Calculated properties

At the r2SCAN on HSE06 geometries level, a complex of a niobium atom occupying a hafnium lattice site and the fluorine interstitial in monoclinic hafnium dioxide (charge -2, spin 1, about C1 symmetry, nucleus: Hf with 7 O at 2.07 to 2.23 Å, 3.47 Å from the atom with the most spin) (remark: hardly checked against measurements for such a metal; the isotropic part lacks core polarization) shows an isotropic hyperfine coupling constant of ¹⁷⁷Hf of 6.01 MHz and a ¹⁷⁷Hf dipolar HFC A_dip (A∥ = A_iso + 2A_dip) of 0.21 MHz.